Crystal; Space group; Method; Result
Sr2Pt7; R-3m; r2SCAN; "ε″ (interband, 3 eV) 10; ε″ (interband, 5 eV) 5.5"
Sr2Pt4InBi3; P-4m2; r2SCAN+rVV10; "ε″ (interband, 0.5 eV) 58; ε″ (interband, 0.75 eV) 35; ε″ (interband, 1 eV) 29; ε″ (interband, 1.25 eV) 19; ε″ (interband, 1.5 eV) 19; ε″ (interband, 2 eV) 15"
Ba2 Ga1 O6 Ta1; R-3m, #166; r2SCAN; "Ga-site Vzz 1.31 ×10²¹ V/m²; quadrupole asymmetry parameter for gallium 0.00; unsigned quadrupole coupling constant (QCC) of Ga 5.41 MHz; Ga NQR frequency ν_NQR (highest line) 2.71 MHz"
Cl6 Ir1 Ni1 Tl1; P312, #149; HSE06; magnitude of the largest Ni magnetic moment within atomic spheres 1.69 μB